With r²SCAN+SOC, we obtain for a neutral Cu antisite on the Pd site in tetragonal Al2 Cu1 Pd1 (P4/mmm) (periodic cell with 32 atoms) a density of states within about 0.4 eV of the Fermi level of 0.198 states/eV per atom.
Calculations on a Ni-on-Mn substitution in tetragonal Cu2 In1 Mn1 Se4 (I4̄2m) (sublattice concentration 1/4) with r2SCAN yield a density of states within about 0.4 eV of the Fermi level of 0.440 states/eV per atom, a spin polarisation near the Fermi level of 29.93 %, a net spin moment of the cell of 14.86 μB and a largest spin moment on one atom of 4.277 μB.
With r²SCAN+SOC, we obtain for a Li-on-Ag substitution in rhombohedral Ag1 Al1 Cu5 Pt1 (R3m) (sublattice concentration 1/4) a density of states within about 0.4 eV of the Fermi level of 0.342 states/eV per atom.
Calculations on a P-on-Te substitution in trigonal Bi1 Pd2 Te3 (P3̄m1) (sublattice concentration 1/18) with PBEsol yield a density of states within about 0.4 eV of the Fermi level of 0.470 states/eV per atom.
With r²SCAN+rVV10, we obtain for monoclinic Mo4 Nb2 Ta1 W4 (C2/m) a density of states within about 0.4 eV of the Fermi level of 0.433 states/eV per atom.
With LDA (VWN), we obtain for Pd3CuO (Pm-3m) a density of states within about 0.4 eV of the Fermi level of 0.564 states/eV per atom.
Calculations on a Ga-on-Mn substitution in cubic Co2 Ge1 Mn1 (Fm3̄m) (sublattice concentration 1/8) with optB86b-vdW yield a density of states within about 0.4 eV of the Fermi level of 0.420 states/eV per atom, a net spin moment of the cell of 36 μB and a largest spin moment on one atom of 3.001 μB.
Calculations on orthorhombic Ga1 Hf1 Tl2 (Fmmm) with r2SCAN yield a density of states within about 0.4 eV of the Fermi level of 0.346 states/eV per atom.